Calculated properties

Q: What does DFT-PBEsol give for the (11-20) surface of YNi4GaAl2 (R-3m) (8.0 Å film)?
A: The surface energy is 1.75 J m⁻².

Task: estimate the DFT-r2SCAN result for a Li-for-Mg substitution (Li(Mg)) in MgGa2HfO6 (magnesium gallium hafnium oxide) (R3) (1 in 4).
Answer: total spin magnetic moment of the cell 1 μB and maximum atom-resolved spin moment 0.136 μB